ZnS (space group P63mc) (wurtzite structure, in tension along [0001], other stresses relaxed) was studied in DFT (PBEsol) (remark: not checked against measurements), where its engineering strain corresponding to the ideal tensile strength equals 14.1 %. Within r2SCAN meta-GGA, trisilicon tetranitride (Si3N4) (space group P31c) (α-Si3N4-type, tension along [2-1-10] under uniaxial stress) (remark: not checked against measurements) is found to have an engineering strain corresponding to the ideal tensile strength of 18.8 %. carborundum (SiC) (space group F-43m) ([221] tensile deformation with full transverse and shear relaxation) was studied in DFT (PBEsol) (remark: not checked against measurements), where its engineering strain corresponding to the ideal tensile strength equals 17.5 %. Within DFT (PBEsol), InP (space group P63mc) (wurtzite structure, in tension along [10-10], other stresses relaxed) (remark: not checked against measurements) is found to have an engineering strain corresponding to the ideal tensile strength of 20 %.